Calculated properties

free-standing Hf0.5Zr0.5O2 slab (parent phase: tetragonal P42/nmc, orientation: (100), cation layers: 8), indexed using lattice parameters 3.6, 3.6 and 5.2 Å, Hf planes alternating with Zr planes, 1 exchange(s) of type O → 2 F per 37 Å² on each of the two surfaces
functional: r²SCAN+rVV10
remark: not checked against measurements; it may have no barrier to the lower form; only metastable
bond length averaged over surface fluorine atoms attached to 1 cation: 1.91 angstrom
average net Bader charge of F with 1 cation neighbor at the surface: -0.70 e
average surface M–F_2c bond length: 2.22 angstrom
average Bader charge of 2-fold coordinated surface F: -0.79 e
average surface M–O_3c bond length: 2.10 angstrom
average Bader charge of 3-fold coordinated surface O: -1.29 e

a free-standing (101) film of 8 cation layers cut from polar orthorhombic (Pca21) HfO2, polar axis c, 1×2 cell, with 3 × (F⁻ added on the positive face and O replaced by F on the negative face) per 73 Å² cell
functional: r²SCAN+rVV10
remark: not checked against measurements
mean bond length of F bound to 1 cation (at the polarization's positive face): 1.93 Å
mean Bader charge of F bound to 1 cation (at the polarization's positive face): -0.72 e
average M–F_2c bond length on the positive polar face: 2.20 angstrom
⟨q_Bader⟩ of F_2c at the positive polar surface: -0.76 e
average M–O_2c bond length on the positive polar face: 2.00 angstrom
⟨q_Bader⟩ of O_2c at the positive polar surface: -1.25 e

free-standing ZrO2 slab (parent phase: tetragonal P42/nmc, orientation: (100), cation layers: 8), hkl in the 3.6 × 3.6 × 5.2 Å cell setting, O → 2 F substitution at a coverage of 3 per 37 Å² on each surface
functional: r²SCAN+rVV10
remark: not checked against measurements; it may have no barrier to the lower form; only metastable
mean bond length of F bound to 1 cation (at the face with the higher vacuum level): 1.89 Å
mean Bader charge of F bound to 1 cation (at the face with the higher vacuum level): -0.66 e
average bond length of 3-fold coordinated F at the surface with the higher vacuum level: 2.30 angstrom
mean Bader charge on F atoms coordinated to 3 cations on the higher-vacuum-level face: -0.79 e
average bond length of 3-fold coordinated O at the surface with the higher vacuum level: 2.09 angstrom
mean Bader charge on O atoms coordinated to 3 cations on the higher-vacuum-level face: -1.27 e

unsupported (110) slab of rutile TiO2 (space group P42/mnm) containing 4 cation layers, 2×1 cell, with 2 × (O replaced by 2 F) on each face per 38 Å² cell
functional: r²SCAN+rVV10
remark: not checked against measurements
bond length averaged over surface fluorine atoms attached to 1 cation: 1.75 angstrom
average net Bader charge of F with 1 cation neighbor at the surface: -0.56 e
average surface M–F_2c bond length: 1.98 angstrom
average Bader charge of 2-fold coordinated surface F: -0.69 e
average surface M–O_3c bond length: 1.96 angstrom
average Bader charge of 3-fold coordinated surface O: -1.18 e